DFT results

mBEEF predicts that the neutral H interstitial in tetragonal BaPtAl6 in P4/mmm (32-atom cell) has an electronic DOS in a window of about ±0.4 eV centered on the Fermi energy of 0.278 states/eV per atom.

HISS predicts that tetragonal FePt2Ni(100) in I-4m2 (5.6 Å film) (remark: doubtful: it includes the strain energy of another functional's geometry) has a surface energy of 1.8 J/m².

PBEsol gives a neutral Y-on-Al antisite (11-fold site) in tetragonal YRhAl5 in P4/mmm (56-atom cell, from the pure elements) (remark: doubtful) a defect formation energy of 1.4 eV.

r2SCAN predicts that a neutral Ni vacancy in tetragonal Ca2RhNiGe2 in P-4m2 (24-atom cell) has an electronic DOS in a window of about ±0.4 eV centered on the Fermi energy of 0.667 states/eV per atom.

MACE-MPA-0 (machine-learned potential) gives Ru2Ni3Al2Si3 in Amm2 (remark: doubtful: the cell and its end members may not have kept one structure) a formation energy referenced to the Cmmm phases of Ru2Ni3Al5 and Ru2Ni3Si5 of -47.22 meV atom⁻¹.

HSE06 gives rhombohedral ScPt4Al3(11-20) in R-3m (10.7 Å film) a calculated VBM–CBM gap of 0.0 eV.

PBEsol gives Ti3Pd3Si2Ge in P-6 an enthalpy of formation of -0.8 eV atom⁻¹.

r2SCAN+D3(BJ) predicts that P replacing Se (site 5 of 5) in monoclinic Hf2TiSSe5 in Cm (1 in 15) has a unit-cell parameter a of 13.61 angstrom, a lattice constant b of 3.659 angstrom, a unit cell dimension c of 8.736 angstrom, a mean dopant–neighbour distance over the 3 closest atoms of 2.454 angstrom and a relative change in volume per atom of -1.883 %.

PBEsol gives Sn replacing vanadium (8-fold site) in rhombohedral V3Mn4Si in R-3m (1 in 12) a unit-cell parameter a of 4.009 angstrom, a unit cell dimension c of 19.72 angstrom, a mean dopant–neighbour distance over the 8 closest atoms of 2.543 angstrom and a relative change in volume per atom of 1.944 %.

HSE06 predicts that trigonal Sr2Ag6Sn in P-3m1 (remark: doubtful: it includes the strain energy of another functional's geometry) has an enthalpy of formation of -0.2 eV atom⁻¹.

r2SCAN predicts that monoclinic TiMo3S7Se in Pm has an electronic DOS in a window of about ±0.4 eV centered on the Fermi energy of 0.292 states/eV per atom.

HSE06 gives tetragonal TaMo2(110) in P4/mmm (4.5 Å film) a calculated VBM–CBM gap of 0.0 eV.

MACE-MPA-0 (machine-learned potential) predicts that a neutral Ti vacancy (14-fold site) in orthorhombic Ti5Ge2Si in Fmmm (32-atom cell, from the pure elements) has a defect formation energy of 2.0 eV.

r2SCAN+rVV10 gives cubic W3Ni2N in P4_132 an enthalpy of formation of -0.2 eV atom⁻¹.

HSEsol predicts that orthorhombic CaPdCd(100) in Pnma (10.8 Å film) has an E_vac − E_F of 4.0 eV.

SCAN+rVV10 gives Sn replacing vanadium in tetragonal MgV2O4 in I4_1/amd (1 in 8) (remark: not the ground state) an electronic DOS in a window of about ±0.4 eV centered on the Fermi energy of 0.276 states/eV per atom, a spin polarization near E_F of 99.98 %, a net μ_spin per cell of 15 μB and a largest local magnetic moment (spin contribution) of 2.100 μB.

PBEsol predicts that cubic VMo in Pm-3m has an electronic DOS in a window of about ±0.2 eV centered on the Fermi energy of 0.655 states/eV per atom, an average Fermi velocity of 6.925 10⁵ m/s, a Voigt–Reuss–Hill shear modulus of 76.54 GPa, a Hill-averaged Young's modulus of 207.9 GPa, an elastic stiffness constant C11 of 412.6 GPa and an elastic stiffness constant C12 of 159.3 GPa.

As measured, GeS2 (amorphous) has an optical gap of 3.2 eV (298 K, approximate). HSE06+D3(BJ) predicts that GeS2 in P42/nmc has a calculated largest E_g near the Fermi energy of 2.358 eV and a calculated energy gap between occupied and unoccupied states of 2.358 eV.

sX-LDA gives tetragonal Rb2CdF4(001) in I4/mmm (20.7 Å film) a calculated min. direct gap of 6.710 eV.

GAM predicts that cubic ScZrNi2 in Fm-3m has an electronic DOS in a window of about ±0.2 eV centered on the Fermi energy of 0.969 states/eV per atom, an average Fermi velocity of 3.693 10⁵ m/s, a Voigt–Reuss–Hill shear modulus of 49.36 GPa, a Hill-averaged Young's modulus of 128.9 GPa, an elastic stiffness constant C11 of 167.0 GPa and an elastic stiffness constant C12 of 83.01 GPa.

MS-PBEl predicts that trigonal W3Mo3Cr2N8 in P3m1 has an electronic DOS in a window of about ±0.4 eV centered on the Fermi energy of 0.484 states/eV per atom.

HSE06 gives the (010) surface of Cd4SSe3 in C2/m (5.9 Å film) an electronic DOS in a window of about ±0.2 eV centered on the Fermi energy of 0.194 states/eV per atom.

GAM predicts that a neutral Ge vacancy in trigonal SnGeSi10 in P3m1 (48-atom cell, from the pure elements) (remark: doubtful: it includes the strain energy of another functional's geometry) has a defect formation energy of 3.7 eV.

HISS predicts that monoclinic Sr3Mg2Al4(010) in C2/m (9.6 Å film) (remark: doubtful: it includes the strain energy of another functional's geometry) has a surface energy of 0.7 J/m².